Computed values

With r2SCAN+rVV10, we obtain for an O vacancy near the interface of SiO2 on Si0.5Ge0.5(001) strained to Si (0.9 Å into the Si0.5Ge0.5 from interface 1, total charge 0, reaction: Si-Si + HCl → Si-Cl + H-Si) (remark: one path at one site in one model; not checked against measurements) an activation energy of the forward reaction of 0.51 eV, an activation energy for the reverse reaction, E_a,r of 1.81 eV and a reaction energy ΔE_r (E_FS − E_IS) of -1.30 eV.

With HSE06, we obtain for interstitial Si in 4H-SiC in P63mc (4H polytype, charge +1, spin 1/2, about C1 symmetry, nucleus: Si with 3 C at 1.84 to 1.86 Å and 6 Si at 2.31 to 2.36 Å, part of the defect, 2.36 Å from the atom with the most spin) (remark: this charge is never the stable one; probably depends on the cell's size; sensitive to the k-mesh; the isotropic part lacks core polarization) a ²⁹Si HFC A_xx (principal value of smallest magnitude) of -17.5 MHz, a middle principal silicon-29 HFC value by magnitude of -18.5 MHz and a largest-magnitude principal value of the ²⁹Si hyperfine tensor of -26.4 MHz.